rhombohedral MgBe2Zn2S5 in R3m, #160 / DFT-PBEsol (remark: doubtful) / lattice thermal conductivity along the c axis at 300 K 7.071 W/(m K)
tetragonal AgGa5Te8 in P-42m, #111 / PET-OMat-S (machine-learned potential) / volume 32.4 Å³/atom
rhombohedral CaZrSb2 in R3m, #160 / MS0 / volume 28.5 Å³/atom
orthorhombic SnZnSeTe in Pmn21, #31 / optB86b-vdW (remark: doubtful: it includes the strain energy of another functional's geometry) / formation energy -0.33 eV/atom
orthorhombic TiNbRu3Ga in Amm2, #38, +1.5% uniaxial strain along [001] / DFT-HSE06 / calculated band gap 0.00 eV
tetragonal ordered Hf0.75Zr0.25O2 in I-42m, #121 / DFT-r2SCAN / volume 11.0 Å³/atom
rhombohedral thallium bismuth telluride in R3m, #160 / r2SCAN+rVV10 / formation energy -0.33 eV/atom
tetragonal Ga2Se5 in I4/m, #87 / r2SCAN+D3(BJ)-ATM / volume 24.5 Å³/atom
trigonal InSnS3 in P-31m, #162 / r2SCAN+D3(BJ) / lowest optical phonon at the zone centre (negative if imaginary) 56.04 cm⁻¹
trigonal K2ZnSnBi2 in P3m1, #156 / DFT-r2SCAN / formation energy -0.31 eV/atom
RbScCdF6 in P312 / DFT-r2SCAN / volume 18.7 Å³/atom
D022 VPt3, +3% biaxial strain in the (100) plane / DFT-PBEsol (remark: without LO-TO splitting) / highest zone-center phonon frequency 180 cm-1
L21 TiFe2Ge / DFT-r2SCAN / density 8.177 g/cm³ / mean distance to the nearest neighbour 2.483 Å / lattice constant a 5.735 Å / mean distance from the Ge site to its 8 nearest neighbours 2.483 Å
tetragonal Cu2AlBSe4 in I-4, #82 / optB88-vdW / calculated band gap 1.33 eV
tetragonal Mg2LaCu2 in I4/mmm, #139 / PET-OMat-S (machine-learned potential) / formation energy -0.16 eV/atom
cubic ordered Ga0.75Al0.25N in P-43m, #215, -0.8% uniaxial strain along [001] / DFT-HSE06 / calculated band gap 3.63 eV; vs measured: Ga0.75Al0.25N (alloy, amorphous): optical gap 4.1 eV (film, from transmission cutoff near 300 nm, UV-visible transmission)